According to DFT (PBEsol), Bi in P4/nmm (at 1.5 GPa) (remark: doubtful: the cell may not be fully relaxed) has a cell parameter a of 4.491 angstrom, a cell length c of 3.209 angstrom, a ρ of 10.73 g/cm3, a distance from Bi to its farthest first-shell neighbor of 3.209 angstrom and a relative volume change of -2.756 %. As measured, Bi (native bismuth, R-3m) at ambient pressure has a density of 9.8 g/cm³. According to WC, CoAg in R-3m, #166 (collinear AFM, moments changing sign from one (11-20) plane to the next) has a N(E) within ~0.4 eV of E_F of 1.529 states/eV per atom, a largest atomic spin magnetic moment of 1.498 Bohr magnetons and an energy relative to the ferromagnetically initialized state of 188.5 meV per Co atom. According to DFT (PBEsol), SnSi₂Ge₃ in I-4m2, #119 ((001)-plane biaxial strain: -0.75%) has a frequency of the lowest Γ-point optical mode (negative values denote imaginary frequencies) of 57.80 cm⁻¹. At the r2SCAN meta-GGA level, tetragonal barium titanate in P4mm, #99 (under uniaxial strain of +0.5% in the [100] direction) shows an E_strain of 0.201 meV per atom and a stress along the uniaxial loading direction (positive for tension) of 1.113 GPa.